Formula  Symmetry  System  lab value  Functional  net magnetization [μB per atom]
Ru2TbP2  I4/mmm, #139  -  -  DFT (PBEsol)  1.18
Ni3Co4  Immm, #71  -  -  r2SCAN+rVV10  1.37
Ag2MoBr6  R-3  sheet, 2 layers  -  DFT (r2SCAN)  0.22
PtCo2Fe  I-4m2, #119  (100) facet, 3.6 Å thick  -  DFT (PBEsol)  1.78
Ni5Mn  Cmmm, #65  -  -  vdW-DF-cx  0.97
FeCo3  Pm-3m  -  -  DFT (PBEsol)  1.83
Sn2MnY6  P-62m, #189  (10-10) facet, 14.0 Å thick  -  DFT (r2SCAN)  0.01
NdN  Fm-3m, #225  -  saturation moment per atom 1.55 μB (NaCl type, 0 K)  DFT (LDA)  1.47